Calculated properties

compound, space group, case, theory, remark, result, experiment
Rb2ZnH4, "I4/mmm, #139", -, N12-SX, -, calculated min. direct gap 3.116 eV, -
ZrTiPd2Cu2In2, "P-4m2, #115", -, LDA, doubtful: it includes the strain energy of another functional's geometry, E_form -0.45 eV/atom, -
LaRu2P2, Fmmm, -, HSE06, -, average volume per atom 17.3 Å³ per atom, -
NiAl2, "P21/m, #11", -, HSE06, -, DOS near E_F (about ±0.2 eV) 0.334 states/eV per atom, -
NbRuAs, "F-43m, #216", -, GGA-PBEsol, -, E_form -0.48 eV/atom, -
GdScO2, "R-3m, #166", P = 4 GPa, LDA+U+SOC, -, maximum local spin moment 6.812 μ_B; maximum magnitude of the site-projected orbital moment 0.015 μ_B, -
Mg3PbSe4, I-42m, -, r²SCAN, -, E_form -1.18 eV/atom, -
Li2HfBr2I4, "C2/m, #12", -, AM05, -, calculated min. direct gap 2.204 eV, -
Ti3Sn, "Pm-3m, #221", -, PET-OMat-S (machine-learned potential), -, wavenumber of the lowest-lying optical phonon at the Brillouin zone centre (negative if imaginary) 141.4 cm-1, -
rhombohedral LaFeO3, R-3c, -2.4% biaxial strain in the (0001) plane, AM05, -, net magnetic moment μ 0.65 μ_B/atom, "unstrained LaFeO3 (orthorhombic perovskite, Pnma): saturation moment per atom = 0.0088 μB (single crystal, in a saturating field, weak ferromagnetic moment of canted antiferromagnet)"
Sr2ZnGe3, "Cm, #8", -, HSE06, -, DOS near E_F (about ±0.2 eV) 0.143 states/eV per atom, -
NiRhAl2, "Fm-3m, #225", -, HSE12s, -, calculated energy gap 0.00 eV, -